Computed values

crystal	space group	case	method	electron affinity [eV]
CdI2	P-3m1	sheet, 3 layers	HSE03	3.74
Fr2 Se3(1 1 0)	#36	6.5 Å film	hybrid DFT (HSE06)	1.83
Br4 I2 K2 Ti1(0 0 1)	#12	6.2 Å film	HSE12	4.13
Ca1 Cl2	-	slab model of the (101) surface, about 14 Å thick, with F for the outermost Cl	HISS	0.77